Simulation summary

When BGeLiO₄ (space group P6₃) is calculated with r2SCAN+rVV10, the formation energy is -2.2 eV/atom.